Calculated properties

reaction H2* → 2 H* on Si-terminated PtSi(011) (axes b < a < c) precovered with 11.4 F per nm², 1.58 nm² surface supercell by RPBE//rev-vdW-DF2 (remark: the surface itself rearranges; the layer rearranges into a lower form than its reference; an adsorbed state may be short-lived; the layer has a lower arrangement that the search missed; counts from the reactant's rearranged layer; the search may have missed a lower arrangement of the layer; may include a further rebuilding of the surface; the layer is metastable) => activation barrier relative to the adsorbed reactant 1.74 eV
amorphous InGaZnO4 with 6.9 OH per nm², surface Zn atom (bonded to 4 O; 2.6 Å below the adsorbate-free surface's top heavy atom) beside the adsorbed product of the step O-Si(OEt)3* + H2O → O-Si(OH)(OEt)2* + EtOH (earlier: Si(OEt)4 binds at O-H and loses OEt as EtOH), coverage 0.86 per nm² by r2SCAN on r2SCAN+rVV10 geometries (remark: one small patch, and a learned potential made the glass; the surface is metastable, as it has a lower form; the product may have lower forms) => ground-state partial charge on Zn from Bader analysis 1.30 e, atoms-in-molecules (AIM) charge on Zn with the core vacancy present and its charge counted 1.89 e
A-type La2O3, Y_La-Y_La associate, charge -1, spin 1/2, about C1 symmetry, nucleus: La with 7 O at 2.36 to 2.89 Å, 3.73 Å from the atom with the most spin by PBEsol on HSE06 geometries (remark: the defect's images may have set the spin's place) => integrated spin magnetization in the atom's Voronoi volume 0.062 electrons
amorphous In-Ga-Zn-O (In:Ga:Zn = 2:1:3), Zn atom (bonded to 4 O; 3.25 Å from the defect) at an O vacancy (charge 0; the missing O was bonded to 3 In and 1 Zn; nearest metals In at 2.2 Å, In at 2.3 Å, Zn at 2.4 Å, Zn at 3.2 Å and Zn at 3.2 Å) by r²SCAN (remark: such values missed their lab check; a learned potential made the glass; it may ionize in a larger cell; includes a lasting rearrangement of the glass; the sign means little, as η is near 1) => ⁶⁷Zn quadrupole coupling constant (C_Q) 19.9 MHz, η (EFG) 0.93
HfO2 (Pca21), Sr on Hf's site next to a vacancy of O, charge +1, spin 1/2, on the O site with 3 Hf at a mean 2.10 Å, about C1 symmetry, nucleus: O with 3 Hf at 2.10 to 2.19 Å and 1 O at 2.19 Å, 2.19 Å from the atom with the most spin by r2SCAN on HSE06 geometries (remark: this charge is never the stable one; the electron may be partly the host's own) => nuclear quadrupole coupling constant of ¹⁷O -6.50 MHz, integrated spin magnetization in the atom's Voronoi volume 0.439 electrons
reaction MoO2(acac)2* + O* → MoO2(acac)* + CH3C(O)2CHC(CH3)O* on Mo(321) precovered with 7.8 O per nm², 1.67 nm² cell, acac: acetylacetonate by harmonic transition-state theory on RPBE//rev-vdW-DF2 (remark: the layer rearranges into a higher form than its reference, and a lower one may exist; only an estimate, as no saddle converged; may be too fast, as any rise to the separated fragments isn't counted) => log10 of the forward rate constant in site⁻¹ s⁻¹ at 200 °C and unit coverages -24.9, log10 of the forward rate constant in site⁻¹ s⁻¹ at 300 °C and unit coverages -18.8, log10 of the forward rate constant in site⁻¹ s⁻¹ at 400 °C and unit coverages -14.4
amorphous In-Ga-Zn-O (In:Ga:Zn = 5:1:3), O atom (bonded to 1 In and 2 Ga at 1.86 to 2.17 Å), defect-free, melt-quenched sample 6 by HSE06 on r2SCAN geometries (remark: such values missed their lab check; a learned potential made the glass) => nuclear quadrupole coupling constant C_Q of ¹⁷O 6.45 MHz
aqueous cleavage of the Zn-O bond of Zn(OH)(H2O)2-OZn(OH)(H2O)2 (a cluster model of an oxide of In, Ga, Zn or Sn, such as IGZO or ITO) by acetic acid, microsolvated by 3 extra waters, 1 mol/L etchant, metal binds the entering ligand first by PBE0-D3(BJ)/SMD//B3LYP-D4 (remark: this method missed its lab check; the metal has fewer neighbors than in many solids, so may react far more easily than its film; the metal may hold too few waters; ωB97M-V's barriers on metals are below measured ones; forms with a further bridge, which can be much lower, were left out) => log₁₀(k_TST/s⁻¹) per bond (25 °C, [etchant] = 1 M) 9.0
tetragonal SrTiO3 (I4/mcm), Mn on Ti's site, charge -2, spin 5/2, about Ci symmetry, nucleus: Ti with 6 O at 1.81 to 2.03 Å, 3.88 Å from the atom with the most spin, mean of 4 alike by DD-PBE0 on HSE06 geometries (remark: not checked against measurements; some of the distortion may be the host's own) => e²qQ/h of ⁴⁷Ti -24.1 MHz
Ni(tmeda)Cl2 adsorbed on Al-terminated Ni2Al3(10-11), tmeda: tetramethylethylenediamine by RPBE//rev-vdW-DF2 (remark: the same calculation in rev-vdW-DF2 missed its lab check; may be bound too weakly, as this method favours another spin) => adsorption energy E_ads (negative = bound) -3.09 eV, formation energy referenced to solid Ni and gas-phase CH4, NH3, HCl and H2 3.74 eV
bixbyite In2O3 (Ia-3), Sn on In's site next to a vacancy of O, on the In site with 6 O neighbours at a mean 2.19 Å, net spin 0 μB at charge +3 and 1 μB at charge +2 by DD-r2SCAN (remark: one charge is never the lowest (negative U); the pair isn't bound at some charges; the host also self-traps holes; from an extrapolated curve; such barriers missed their lab check, and real ones can be far lower) => Marcus barrier for hole capture in charge state +2 1.64 eV
gas-phase dissociation YCl2(NMe2)⁺ → YCl(NMe2)⁺ + Cl by ωB97M-V//ωB97X-D3(BJ) (remark: not checked against measurements) => dissociation energy at 0 K 3.27 eV
gaseous AsCl2(OtBu), name: (tert-butoxy)dichloroarsine by G0W0@ωB97X-D3(BJ)//ωB97X-D3(BJ) => ionization energy of occupied level 13, counted from the highest, degenerate levels grouped 15.8 eV, ionization energy of occupied level 14, counted from the highest, degenerate levels grouped 16.4 eV, ionization energy of occupied level 15, counted from the highest, degenerate levels grouped 18.0 eV
HfZrO4 (Pc), C on O's site next to Sr on Hf's site, polar orthorhombic phase, Hf and Zr in alternate (001) planes, charge +1, spin 1/2, on the O site with 2 Hf and 2 Zr at a mean 2.19 Å, about C1 symmetry, nucleus: Hf with 6 O at 2.04 to 2.18 Å and 1 C at 2.36 Å, 2.36 Å from the atom with the most spin by HSE06 (remark: this charge is never the stable one) => integrated spin magnetization in the atom's Voronoi volume 0.051 electrons, net p-electron spin within the atom's projector augmented-wave sphere 0.002 electrons, d-orbital spin population in the atom's PAW sphere 0.044 electrons
4H-SiC, Ga_Si-F_i associate, 4H polytype, charge -1, spin 1/2, on the hexagonal site of Si, about C1 symmetry, nucleus: Si with 1 F at 1.79 Å and 4 C at 1.89 to 1.94 Å, 1.89 Å from the atom with the most spin by HSE06 (remark: this charge is never the stable one; the isotropic part lacks core polarization) => ²⁹Si a_iso 22.8 MHz, ²⁹Si anisotropic HFCC A_aniso (A∥ = A_iso + 2A_aniso) 0.80 MHz
encounter complex Al(N(CH3)2)3·O preceding the gas-phase abstraction that forms Al(CH3NCH2)(N(CH3)2)2 + OH, triplet state by PBE0-D3(BJ)//ωB97X-D3(BJ) (remark: not checked against measurements) => ΔH(298 K) relative to separated reactants -233.2 kJ mol⁻¹
surface step AlH(acac)* → AlH* + acac* on the Pt(111) surface, acac: acetylacetonate by rev-vdW-DF2 (remark: DFT didn't follow the whole path) => Al-O separation at the saddle point for the dissociating bond 2.63 Å, transition-state imaginary-mode wavenumber with immobile slab atoms, sign dropped 115 cm^-1, net Bader charge on the adsorbate in the activated complex 1.13 e, ZPE correction to the forward barrier -0.06 eV
zinc-blende GaAs (F-43m), Mg on Ga's site next to Si on Ga's site, charge 0, Cs symmetry, local vibrational mode: the 3rd highest of 6 by PBEsol at r2SCAN's lattice => harmonic wavenumber for a supercell of 64 lattice sites with single-k-point sampling 367 cm^-1
clean (10-10)-oriented AlN surface, C atom (bonded to 3 H and C; 2.4 Å above the adsorbate-free surface's top heavy atom; one of 2 alike) of intact adsorbed AlEt3, adsorbed at an areal density of 1.08/nm² by r2SCAN ΔSCF on r2SCAN+rVV10 geometries (remark: not checked against measurements; partly dissociated, with a bond stretched by over 18%; at best metastable, as a reacted form is lower) => C 1s binding energy shift relative to C bonded to 3 H and C in gas-phase AlEt3 -0.49 eV, initial-state term of the C 1s core-level shift versus C with 3 H and C neighbours in AlEt3 vapour 1.11 eV, final-state relaxation contribution to the C 1s core-level binding-energy shift vs. gaseous AlEt3 (C bonded to 3 H and C) -1.60 eV
GaN, point defect Pt_i, charge +4, atom: Ga with 4 N at 1.82 to 2.19 Å, 1 Pt at 2.45 Å and 1 Ga at 2.61 Å, 2.5 Å from the defect by r2SCAN ΔSCF (remark: such values missed their lab check, which had only other elements) => Ga 2p binding energy shift with respect to the pristine bulk 2.49 eV, initial-state contribution to the Ga 2p core-level shift relative to the perfect crystal 2.66 eV, ΔEB(Ga 2p) due to final-state effects (vs. the pristine host) -0.17 eV
ZrPbO3 (Pbam, No. 55), point defect Li_Pb, Wyckoff site 4g, coordinated by 4 O atoms, average bond length 2.50 Å by r2SCAN with HSE06 band edges (remark: a further charge may be stable; this method missed its lab check) => highest thermodynamically stable charge state 1 e, minimum stable charge q_min -1 e
amorphous indium gallium oxide with an atomic In:Ga ratio of 1:5, O atom (bonded to 4 Ga; to 3 Ga without the defect; 3.50 Å from the defect) at an O vacancy with one H 3.2 Å away (charge -1; as H on metal; the missing O was bonded to 3 Ga; the metals nearest to the vacant site are Ga at 1.6 Å, In at 1.8 Å, Ga at 2.1 Å, Ga at 3.1 Å and Ga at 3.4 Å) by HSE06 on r2SCAN geometries (remark: such values missed their lab check; a learned potential made the glass; metals trap two of the electrons, and in HSE06 such forms are almost never as stable as charge +1) => nuclear quadrupole coupling constant C_Q of ¹⁷O 2.64 MHz
parallel bilayer WSi2N4 sliding AbBcBbA BcCaCcB → AbBcBbA CaAbAaC (sites lettered from the bottom, anions in capitals), compressive normal stress of 1 GPa across the layers, letters run bottom to top, capital letters denote anions by r2SCAN+rVV10 (remark: not checked against measurements) => lattice const. (fixed to the 1L value) 2.895 Å, change in the electrostatic potential rise from the vacuum below to the vacuum above -326.8 mV, switchable 2D polarisation (half the magnitude of the change in vertical dipole per unit area) 1.447 pC/m, energy barrier for interlayer sliding 16.28 meV per unit cell, area-normalized sliding barrier 2.243 meV/Å^2, critical shear stress for interlayer sliding 672 MPa
V_O + NH complex near the a-HfO2/a-InGa3Zn2O8 interface, a-InGa3Zn2O8 side of interface 1, d = 0.7 Å by HSE06 (remark: one site in one model; the passivant doesn't stay bonded at the defect) => net magnetic moment (spin only) in charge state +5 1 Bohr magnetons, Hirshfeld spin moment of the N atom carrying the most spin, charge state +5 0.56 Bohr magnetons
Si(111) slab with F surface coverage of 15.6 atoms per square nanometre, built from the bare (2×2) surface with adatoms and rest atoms, surface unit cell of 1.53 nm² by RPBE//r2SCAN+rVV10 (remark: a rebuilt layer, which a real surface needn't reach; r2SCAN+rVV10 missed its lab check on level shifts) => vacuum level shift relative to the unmodified surface, referenced to the electrostatic potential deep in the slab 1.17 eV
NiSi (Pnma, No. 62), decohesion between adjacent (100) planes, MnP type, b < a < c, stepped cleavage in a 6.49 × 6.49 Å cell at 118° by PBEsol on rescaled r2SCAN geometries (remark: not checked against measurements; may depend on the slab's thickness) => relaxed work of separation W_sep for the lowest-energy structure found with r2SCAN (both surfaces combined) 4.57 J/m2
GaP, Cd_Ga-V_P associate, lowest formation energy configuration for each q by HSE06 (remark: it may have changed its form; not checked against measurements) => formation energy relative to the unstrained crystal at +2% biaxial strain in the (001) plane, most stable orientation, defect charge -1, Fermi energy at the valence band edge -96 meV
a shorted capacitor of polar (Pca21) Hf0.5Zr0.5O2 (001) between W(110) electrodes, 8 cation planes thick, ordered alloy, bcc W strained to fit the film, abrupt single-domain model, polarization counted from cubic fluorite, with Pt in place of the metal of the electrode's first plane at its top interface, polarized toward the top interface, at the interface that the polarization points away from by r2SCAN+rVV10 (remark: not checked against measurements; an electrode reconstructed) => 2D density of O(film)···W(electrode) close contacts 18.9 per nm², minimum distance between O in the film and W in the electrode 2.05 Å, mean interfacial bond length between film O and electrode W 2.17 Å, 2D density of Zr(film)···W(electrode) close contacts 13.9 per nm², minimum distance between Zr in the film and W in the electrode 2.97 Å, mean interfacial bond length between film Zr and electrode W 3.45 Å
clean (10-10) facet of wurtzite-phase ZnO, reaction InMe3 → InMe2* + Me* (dissociative adsorption), surface cell area 1.34 nm² by HSE06-D3(BJ)//r2SCAN+rVV10 (remark: not checked against measurements) => adsorption energy before reaction (negative if bound) -1.94 eV, reaction energy ΔE, separated reactants → product -1.94 eV
interstitial N2 molecule in a-InGaZnO of composition In:Ga:Zn = 2:1:2, relative to N2 gas with EF at the conduction band minimum, for a void-adjacent site whose q = 0 configuration is molecular N2 with neither N metal-bound by DD-PBE0 (remark: a learned potential made the glass; not checked against measurements; without dispersion; one site in one model; includes a lasting rearrangement of the glass) => formation energy in charge state 0 1.72 eV
bilayer of GaSe-type GaInTe2 (Te-In-Ga-Te from the bottom) on GaSe-type GaInTe2 (Te-Ga-In-Te from the bottom) midway between AbbA BaaB and AbbA CbbC stacking, stacking notation starts at the bottom, capitals mark anions by optB86b-vdW (remark: not checked against measurements; sensitive to the choice of valence shells) => relative stacking energy (reference: AbbA BaaB) 20.59 meV per unit cell, interlayer spacing d (between the facing atomic planes) 3.448 Å
β-Ga2O3 (C2/m, No. 12), Fe_Ga-H_i associate, charge 0, spin 2, on the Ga site with 6 O at a mean 2.00 Å, about C1 symmetry, nucleus: Fe with 6 O at 1.99 to 2.30 Å, part of the defect and with the most spin by PBEsol on HSE06 geometries => integrated spin magnetization in the atom's Voronoi volume 3.644 electrons